First-principles data

Formula & Space group & System & Functional & Mean atomic volume [Å³ per atom] \\
\hline
trigonal SnSi$_{5}$C$_{6}$ & P3m1 & uniaxially strained by +1.6% along [0001] & MACE-MPA-0+D3(BJ) (machine-learned potential) & 11.3 \\